DFT results

Crystal, Space group, System, Functional, Remark, Result
ZrN, Fm-3m, "oxygen at an interstitial site, p(O2) = 1 bar, compound formation neglected", RPBE on rescaled r2SCAN geometries, not checked against measurements, log10 of the solubility in O atoms per host atom (100 °C) -3.7; log10 of the solubility in O atoms per host atom (400 °C) -4.3; log10 of the solubility in O atoms per host atom (800 °C) -4.6
ZrC, Fm-3m, "oxygen at an interstitial site, host C forced off its site and replaced there by O, exposed to 1 bar O2 gas, compound formation suppressed", r2SCAN+rVV10 on rescaled r2SCAN geometries, "not checked against measurements; beyond the dilute limit, so only a formal value", log10 of the solubility in O atoms per host atom (100 °C) 15.1; log10 of the solubility in O atoms per host atom (400 °C) 6.9; log10 of the solubility in O atoms per host atom (800 °C) 3.2
Ti3SiC2, P63/mmc, "interstitial O, O takes a site of C and pushes that atom out, under 1 bar each of H2O and H2, if no compound forms", r2SCAN meta-GGA, "not checked against measurements; the lowest interstitial has a host atom off its site, which may take a high barrier to reach; beyond the dilute limit, so only a formal value", log10 of the solubility in O atoms per host atom (100 °C) 3.9; log10 of the solubility in O atoms per host atom (400 °C) 1.3; log10 of the solubility in O atoms per host atom (800 °C) 0.2
TaTiN2, I41/amd, "oxygen at an interstitial site, p(O2) = 1 bar, compound formation neglected", RPBE on rescaled r2SCAN geometries, "not checked against measurements; the real crystal is probably full of vacancies, unlike this ideal one", log10 of the solubility in O atoms per host atom (100 °C) -24.7; log10 of the solubility in O atoms per host atom (400 °C) -16.0; log10 of the solubility in O atoms per host atom (800 °C) -11.9
W2C, P-31m, "oxygen at an interstitial site, p(O2) = 1 bar, compound formation neglected", r2SCAN+rVV10 on rescaled r2SCAN geometries, "not checked against measurements; beyond the dilute limit, so only a formal value", log10 of the solubility in O atoms per host atom (100 °C) 2.6; log10 of the solubility in O atoms per host atom (400 °C) -0.8
Ti2CN, I41/amd, "oxygen at an interstitial site, host N forced off its site and replaced there by O, exposed to 1 bar O2 gas, compound formation suppressed", RPBE on rescaled r2SCAN geometries, "not checked against measurements; the lowest interstitial has a host atom off its site, which may take a high barrier to reach; in the undisturbed crystal it would dissolve less, bind to vacancies much more strongly and perhaps move faster", log10 of the solubility in O atoms per host atom (100 °C) -16.2; log10 of the solubility in O atoms per host atom (400 °C) -10.9; log10 of the solubility in O atoms per host atom (800 °C) -8.3